At the WC level, Si substituting for As (site 2 of 6) in GaAlAs2 (space group Cm) (5.56% Si) shows a calculated max. energy gap near EF of 0.871 eV and a calculated ε(lowest unoccupied) − ε(highest occupied) of 0.000 eV. According to HSE06@PBE, O6 Si2 Sn1 (space group C2) has a calculated max. energy gap near EF of 5.222 eV and a calculated ε(lowest unoccupied) − ε(highest occupied) of 5.222 eV. According to DFT-HSE06, tin carbide (SnC) (space group P6₃mc) has a calculated max. energy gap near EF of 1.799 eV and a calculated ε(lowest unoccupied) − ε(highest occupied) of 1.799 eV. At the DFT-r2SCAN level, ilmenite sodium bismuthate (remark: doubtful) shows a calculated max. energy gap near EF of 1.666 eV and a calculated ε(lowest unoccupied) − ε(highest occupied) of 1.666 eV. Experimentally, NaBiO3 (R-3) has a band gap of 2.53 eV. According to PBE+D3(BJ), Au6 Cs4 S5 (space group P31m) has a calculated max. energy gap near EF of 2.315 eV and a calculated ε(lowest unoccupied) − ε(highest occupied) of 2.315 eV. According to r2SCAN+D3(BJ), neutral Fᵢ in tetragonal zinc fluoride (24-atom cell) has a calculated max. energy gap near EF of 3.226 eV and a calculated ε(lowest unoccupied) − ε(highest occupied) of 1.099 eV. In experiments on undoped ZnF2 (P42/mnm), the band gap is 7.0 eV. According to DFT-r2SCAN, neutral Ge_Te (site 3 of 5) in Ge6 Se1 Te5 (space group Cm) (36-atom cell) has a calculated max. energy gap near EF of 0.462 eV and a calculated ε(lowest unoccupied) − ε(highest occupied) of 0.000 eV. At the DFT (LDA) level, neutral Va_Ga in Ga1 N3 Sc2 (space group P-3m1) (24-atom cell) shows a calculated max. energy gap near EF of 0.977 eV and a calculated ε(lowest unoccupied) − ε(highest occupied) of 0.000 eV.